We ran rev-vdW-DF2 on r2SCAN+rVV10 geometries on the reaction Si-O + H2O → Si-OH + H-O of one molecule with one Si-O bond in amorphous SiO2 of ordinary density, built by bond switching (mean over 3 typical bonds) (remark: barely checked against measurements; the glass is a bond-switching model; probably about 0.2 eV too low, to judge by coupled cluster on molecules; at some sites the attacked bond doesn't fully break; at some sites a higher saddle may lie on the way) and found that its transition-state energy (relative to the free gas and the empty glass) is 1.49 eV and its activation barrier (from the molecule's lowest state beside the bond) is 1.84 eV.